Within DFT-r2SCAN, LaNiPRhSb [P4/nmm, #129] is found to have a unscreened plasma energy of free electrons of 4.11 eV, a least unscreened plasma energy over polarisations of 2.16 eV, a lowest plasmon of 16.32 eV, a sunlight absorbed by an opaque piece of 49 %, a daylight through a 10 nm film of 38 % and a width of hyperbolic range of 0.00 eV.

Ag2EuSe4Si [I222, #23] was studied in r2SCAN+rVV10, where its hole mass (along b) equals 35 m_e and its hole mass (along a) equals 46 m_e.

Within DFT-r2SCAN, MoCuAl2 [P4/mmm] is found to have a log moment slope with log volume of 1.64 and a hydrostatic bulk modulus of 161 GPa.

Mg(NO3)2 [Pa-3] was studied in DFT-r2SCAN, where its electrons per atom (filled shells, N 2p) equals 1.8, its band centre from the valence band top (filled shells, N 2p) equals -7.49 eV, its electrons per atom (filled shells, O 2p) equals 4.6 and its band centre from the valence band top (filled shells, O 2p) equals -2.92 eV.

Within DFT-r2SCAN, B2CaCoRu2 [Cmmm, #65] is found to have an elastic constant (C11) of 323 GPa, an elastic constant (C12) of 115 GPa, an elastic constant (C13) of 83.9 GPa, an elastic constant (C22) of 314 GPa, an elastic constant (C23) of 113 GPa and an elastic constant (C33) of 332 GPa.

CeMoN3 [Pnma, #62] was studied in DFT-r2SCAN, where its mean Bader basin volume (Ce) equals 15.8 Å³, its mean Bader basin volume (Mo) equals 9.5 Å³ and its mean Bader basin volume (N) equals 11.7 Å³.

Within r2SCAN+rVV10, Ba4InSb4 [P42/nmc, #137] is found to have a shear modulus of 13.7 GPa, a Young's modulus of 36.1 GPa, a Poisson ratio of 0.32, a density of 5.20 g/cm³, a hydrostatic bulk modulus of 32.8 GPa and a universal anisotropy index of 0.96.

Within DFT-r2SCAN, Cu7Ni5 [C2/m, #12] is found to have a largest spin moment within a sphere of 0.55 μB.